- the gas-phase reaction Si(allyl)(OMe)3 → Si(OMe)3 + allyl: a collision-limit estimate on r²SCAN-D4//PBE0-D3(BJ) (remark: not checked against measurements) log10(k∞,max/s⁻¹) at 200 °C -13.4, log10(k∞,max/s⁻¹) at 300 °C -7.7, log10(k∞,max/s⁻¹) at 400 °C -3.7
- a free-standing (100) film of 4 cation layers cut from antipolar orthorhombic (Pbca) HfO2, indexed on a 10.0 × 5.2 × 5.0 Å cell, bare: PBEsol on r²SCAN+rVV10 geometries (remark: not checked against measurements; it may have no barrier to the lower form; only metastable) surface energy γ (mean of both faces) 1.94 J/m2, ΔE vs. bulk monoclinic (P21/c) 839.6 meV per cation, absolute vacuum-level difference between the two surfaces 0.00 eV